Calculated properties

According to DFT-HSE06, HfMn2P2 (No. 139) has a lowest optical phonon at the zone centre (negative if imaginary) of 120.3 cm⁻¹. At the rVV10 level, SiBi4Se7 (No. 164) shows a lowest optical phonon at the zone centre (negative if imaginary) of -85.07 cm⁻¹. According to PET-MAD-S 1.6 (machine-learned potential), Pb2GeF8 (No. 12) has a lowest optical phonon at the zone centre (negative if imaginary) of 61.62 cm⁻¹. According to PET-OMAD-S (machine-learned potential), ordered NaSi0.75Ge0.25 (No. 25) has a lowest optical phonon at the zone centre (negative if imaginary) of 49.13 cm⁻¹. According to DFT-PBEsol, TiV4Nb (No. 216) has a lowest optical phonon at the zone centre (negative if imaginary) of 147.5 cm⁻¹. According to WC, ordered Si0.5Sn0.5 (No. 186) (+3% biaxial strain in the (0001) plane, other dimensions held) has a lowest optical phonon at the zone centre (negative if imaginary) of 50.08 cm⁻¹. At the SG4 level, Hf3Al (No. 223) shows a lowest optical phonon at the zone centre (negative if imaginary) of 81.39 cm⁻¹. At the SevenNet-0 (machine-learned potential) level, Ba2Mn3O5 (No. 71) shows a lowest optical phonon at the zone centre (negative if imaginary) of 52.42 cm⁻¹. At the PET-MAD-S 1.6 (machine-learned potential) level, Ga13P2 (R-3m) shows a lowest optical phonon at the zone centre (negative if imaginary) of -61.33 cm⁻¹. According to MEAM (force field), Fe7Al2 (No. 164) has a lowest optical phonon at the zone centre (negative if imaginary) of 105.4 cm⁻¹. According to DFT-PBEsol, FeS2 (Pnnm) (on the lattice of FeSe2) has a lowest optical phonon at the zone centre (negative if imaginary) of 160.7 cm⁻¹. At the SevenNet-l3i5 (machine-learned potential) level, CrFeAl (No. 107) (remark: doubtful: it relaxed to a cell whose proportions differ from the given one's by over 8%) shows a lowest optical phonon at the zone centre (negative if imaginary) of 192.2 cm⁻¹. According to BEEF-vdW, ZrCdMg2 (No. 123) has a lowest optical phonon at the zone centre (negative if imaginary) of 115.9 cm⁻¹. According to PET-MAD-S 1.6 (machine-learned potential), InNbCl5 (No. 74) has a lowest optical phonon at the zone centre (negative if imaginary) of -34.12 cm⁻¹. According to PET-OMat-S (machine-learned potential), MnTiF6 (Fm-3m) has a lowest optical phonon at the zone centre (negative if imaginary) of -113.3 cm⁻¹. According to SevenNet-l3i5 (machine-learned potential), Mg2CoAl (P63/mmc) has a lowest optical phonon at the zone centre (negative if imaginary) of 96.87 cm⁻¹. According to PET-OMat-S (machine-learned potential), ordered SnSe0.8Te0.2 (No. 71) has a lowest optical phonon at the zone centre (negative if imaginary) of -48.48 cm⁻¹. According to DFT-PBEsol, SrAu4Bi4 (No. 87) has a lowest optical phonon at the zone centre (negative if imaginary) of 35.88 cm⁻¹. According to PET-OMAD-S (machine-learned potential), ordered Be2MgSe0.5Te2.5 (No. 8) has a lowest optical phonon at the zone centre (negative if imaginary) of 39.60 cm⁻¹. According to PET-OMat-S (machine-learned potential), ordered Ca3Al0.5Ga0.5O (No. 225) has a lowest optical phonon at the zone centre (negative if imaginary) of 39.68 cm⁻¹. At the DFT-PBEsol level, Au3AgIn3Sb2 (No. 119) shows a lowest optical phonon at the zone centre (negative if imaginary) of 19.28 cm⁻¹. At the PET-MAD-S 1.6 (machine-learned potential) level, Sr4Cd3Ga (No. 25) shows a lowest optical phonon at the zone centre (negative if imaginary) of 36.04 cm⁻¹. According to DFT-HSE06, BeSnPAs (No. 9) has a lowest optical phonon at the zone centre (negative if imaginary) of 94.08 cm⁻¹. According to AM05, AgAuZnSiTe4 (No. 82) has a lowest optical phonon at the zone centre (negative if imaginary) of 28.53 cm⁻¹. According to DFT-HSE06, Zr3GeN (No. 63) has a lowest optical phonon at the zone centre (negative if imaginary) of 124.7 cm⁻¹. At the HSE06+D3(BJ) level, C22H14N2 (P21/c) shows a lowest optical phonon at the zone centre (negative if imaginary) of 37.37 cm⁻¹. At the SevenNet-l3i5 (machine-learned potential) level, ordered LaSc3Sb0.5As3.5 (No. 44) shows a lowest optical phonon at the zone centre (negative if imaginary) of 71.51 cm⁻¹. According to EAM (force field), Ta2Pt (No. 140) has a lowest optical phonon at the zone centre (negative if imaginary) of 51.59 cm⁻¹. According to SevenNet-0 (machine-learned potential), Y8Te3 (No. 166) has a lowest optical phonon at the zone centre (negative if imaginary) of 23.30 cm⁻¹. At the DFT-PBEsol level, Ni7Cu2 (P-62m) shows a lowest optical phonon at the zone centre (negative if imaginary) of 30.52 cm⁻¹. According to PET-OMat-S (machine-learned potential), Fe7Pt2Ni5 (No. 123) has a lowest optical phonon at the zone centre (negative if imaginary) of 38.45 cm⁻¹. According to PET-MAD-S 1.6+D3(BJ) (machine-learned potential), C18H10Cl2O2S2 (No. 2) (-2.4% uniaxial strain along [100]) has a lowest optical phonon at the zone centre (negative if imaginary) of 51.18 cm⁻¹.